Calculated properties

Cu2InYO2Se2 (P4mm, tetragonal) was studied in DFT (PBEsol), where its DOS within ~0.2 eV of EF equals 0.220 states/eV per atom.

NaLi3O4 (P-1) (P-1 order with 44% unlike pairs) was studied in DFT (r2SCAN) (remark: doubtful: a label or description may not fit the structure that was computed), where its enthalpy of formation equals -1.45 eV per atom.

Within RPA@r2SCAN, Sr2BaO3 (Immm, orthorhombic) (Imm2 order) is found to have a relative energy E_rel (reference: Immm ordering) of -0.237 meV atom⁻¹.

Al2ScLaO6 (P-3m1, trigonal) (+0.5% uniaxial strain along [11-20]) was studied in DFT (PBEsol), where its absorption edge at α = 10 μm⁻¹ equals 4.217 eV, its R at 589 nm equals 13.32 %, its n(589 nm) equals 2.149, its optical constant k at λ = 589 nm equals 0.000, its n(193 nm) equals 2.499 and its optical constant k at λ = 193 nm equals 1.023.

In3Cu4Ag (P3m1, trigonal) was studied in DFT (PBEsol), where its enthalpy of formation equals 0.21 eV per atom.

Within DFT (PBEsol), AlGaPAs (Pmm2, orthorhombic) (at 6 GPa) (remark: doubtful) is found to have a mean high-frequency relative permittivity of 9.988 and a long-wavelength index of refraction (isotropic average) of 3.160.

Within DFT (PBEsol), ordered In0.5Al0.5N (P3m1, trigonal) is found to have a lowest zone-center optical phonon frequency (negative if imaginary) of 66.38 cm-1.

carbon diselenide (CSe2) (P-3m1, trigonal) was studied in vdW-DF2, where its volume per atom equals 19.8 Å³ per atom.

Within hybrid DFT (HSE06), Ga2ZnCu2S5 (Cm, monoclinic) is found to have a theoretical minimum direct band gap of 1.756 eV.

FeTa6P2 (P-62m, hexagonal) (+2.25% shear strain between [1-100] and [11-20]) was studied in HSE12s+SOC, where its theoretical band-gap energy equals 0.00 eV.

PoCl2 (P4/mmm, tetragonal) (started as Pmmm) was studied in DFT (PBEsol), where its enthalpy of formation equals -0.33 eV per atom.

Within DFT (r2SCAN), Hf2Ba3S7 (I4/mmm, tetragonal) is found to have an average electron effective mass of 0.28 m_0.

Within HSE06+D3, C10H9BrN2O (P-1, triclinic) is found to have a volume per atom of 10.4 Å³ per atom.

AgCu3 (Pmm2, orthorhombic) was studied in EAM (force field), where its lowest zone-center optical phonon frequency (negative if imaginary) equals 69.19 cm-1.

Within PET-OMat-S (machine-learned potential), IrNi3Ge2Si2 (Pm) (-1.2% uniaxial strain along [001]) is found to have a volume per atom of 13.5 Å³ per atom.

TlBi2 (P6/mmm) was studied in DFT (r2SCAN), where its DOS within ~0.2 eV of EF equals 0.469 states/eV per atom and its mean Fermi speed equals 10.60 10⁵ m/s.